First-principles data

With r2SCAN+U+rVV10, we obtain for monoclinic V3SBr7 (space group #8) a hole effective mass parallel to the layers of 5.6 m₀, a valence-band density-of-states effective mass of 4.3 m₀, an effective density of states in the valence band at 300 K of 2.2e+20 per cm³, a ΔE to next VB (same spin) of 0.01 eV and a magnitude of the VBM offset between spin channels of 0.57 eV.

With DFT (r2SCAN), we obtain for orthorhombic GdIrCu (space group #74) a ρ × λ (worst axis) of 19.7 ×10⁻¹⁶ Ω m² and a current spin polarisation P of 19 %.

With hybrid DFT (HSE06), we obtain for triclinic SrInSe2 (space group #1) a calculated direct gap E_g^dir of 1.76 eV and a calculated band-gap energy (incl. SOC) of 1.74 eV.

Calculations on triclinic US2O9 (space group #2) with DFT (r2SCAN) yield a mean atoms-in-molecules (AIM) charge on U of 3.17 e, a mean atoms-in-molecules (AIM) charge on S of 4.02 e and a mean atoms-in-molecules (AIM) charge on O of -1.25 e.

Calculations on La3Mo2N6 (space group I4/mmm) with DFT (r2SCAN) yield a spectral position of the reflectivity minimum of 650 nm and a reflectivity at the dip wavelength of 17 %.

With DFT (r2SCAN), we obtain for tetragonal WMo14Al (space group #123) a ρ × λ (worst axis) of 14.1 ×10⁻¹⁶ Ω m².

Calculations on monoclinic Ag2NiRhF8 (space group #10) with hybrid DFT (HSE06) yield a calculated direct gap E_g^dir of 0.22 eV.

With DFT (r2SCAN), we obtain for cubic PdCu4Ag (space group #216) a shear modulus G of 53.9 GPa, a Young modulus of 144 GPa, a Poisson ratio of 0.34, a crystallographic density D_x of 9.91 g/cm³, a hydrostatic bulk modulus of 148 GPa and an A^U of 0.19.

With DFT (r2SCAN), we obtain for tetragonal Y2RuPt3Ge4 (space group #115) a Fermi-level density of states g(E_F) in the presence of SOC of 0.34 per eV per atom.

Calculations on tin-119 Mössbauer spectra of monoclinic Ta2Ir2SnGe (space group #6) with DFT (r2SCAN) yield an average isomer shift relative to CaSnO3 or SnO2 of 1.31 mm/s.

Calculations on monoclinic LaAuO3 (space group #11) with r2SCAN + spin-orbit coupling yield a spin splitting of the valence band of 0.00 meV, a valence-band spin-splitting strength α_v of 0.00 eV Å, a spin splitting of the conduction band of 0.00 meV and a conduction-band spin-splitting coefficient α of 0.00 eV Å.

With r2SCAN+rVV10 shifted to the HSE06 gap, we obtain for PbSbF7 (space group P-1) a refractive index at 589 nm for light polarized at 24° to b of 1.64, a refractive index for 589 nm light polarised at an angle of 46° to the a-axis of 1.66 and a refractive index at 42° from [001] at a wavelength of 589 nm of 1.67.

With DFT (r2SCAN), we obtain for orthorhombic Sr3Al2 (space group #65) a magnetisation μ_0M of 0.028 T and a Fermi-level spin polarization of 0.0 %.

With DFT (r2SCAN), we obtain for orthorhombic MnFeB2 (space group #31) an atomic volume of 8.2 Å³/atom.

With DFT (r2SCAN), we obtain for tetragonal Pd5Pt4Ga4 (space group #87) a stiffness coefficient c11 of 210 GPa, a stiffness coefficient c12 of 135 GPa, a stiffness coefficient c13 of 161 GPa, a stiffness coefficient c33 of 266 GPa, a stiffness coefficient c44 of 57.3 GPa and a stiffness coefficient c66 of 43.0 GPa.

With DFT (r2SCAN), we obtain for hexagonal BaPtAl9 (space group #194) a ρ × λ (worst axis) of 29.5 ×10⁻¹⁶ Ω m².

With DFT (r2SCAN), we obtain for cubic IrPdZnGa (space group #216) an ε″ (interband, 0.5 eV) of 46, an ε″ (interband, 0.75 eV) of 29, an ε″ (interband, 1 eV) of 20, an ε″ (interband, 1.25 eV) of 16, an ε″ (interband, 1.5 eV) of 15 and an ε″ (interband, 2 eV) of 13.

With r2SCAN+rVV10, we obtain for C10H10Br2Cl4CuN2 (space group C2/c) a spin splitting between the valence band edges of 0.07 eV and a fully spin-polarised energy range at the bottom of the conduction band of 1.65 eV.

Calculations on La2RuAgGa (space group P21/m) with DFT (r2SCAN) yield a width of the hyperbolic frequency range of 0.00 eV and an average interband ε₂ between 800 and 2500 nm of 41.

Calculations on hexagonal GdCd2 (space group #191) with DFT (r2SCAN) yield an average Bader volume of Gd of 20.8 Å³ and an average Bader volume of Cd of 26.5 Å³.

With DFT (r2SCAN), we obtain for trigonal CaVAsO6 (space group #163) a K_0 of 125 GPa.

With r2SCAN+U, we obtain for Li4CoAlO6 (space group C2) a mean atoms-in-molecules (AIM) charge on Li of 0.90 e, a mean atoms-in-molecules (AIM) charge on Co of 1.77 e, a mean atoms-in-molecules (AIM) charge on Al of 2.58 e and a mean atoms-in-molecules (AIM) charge on O of -1.32 e.

Calculations on cubic PtBiSb (space group #198) with DFT (r2SCAN) yield a CIELAB lightness L* of 82, an a* (CIELAB colour) of 0.00, a b* of -2 and a CIELAB chroma C* of 2.

Calculations on monoclinic Na2MnV2Se6 (space group #12) with hybrid DFT (HSE06) yield a calculated band gap in one spin channel of 2.01 eV.